A sulfur atom occupying a phosphorus lattice site in InAl3P4 in P-43m, cubic (an ordered alloy) was studied in r2SCAN, where its sulfur Bader net charge at a total defect charge of +1 equals -1.51 e. Within r2SCAN+rVV10, a neutral S atom on As's site in bare A face of GaAs(111) reconstructed with 2×2 periodicity (1.66 nm² cell) (remark: includes a rearrangement of the surface) is found to have a Bader charge of the S atom (in the second atomic layer (a fourfold site)) of -0.96 e.